DFT results

formula; space group; method; remark; result
SrAu3; R-3m, #166; DFT-PBEsol; -; bulk modulus 61 GPa
MgTiTeO6; P312, #149; mBEEF; doubtful; direction-averaged hole mass m_h (harmonic mean) 2.812 m_e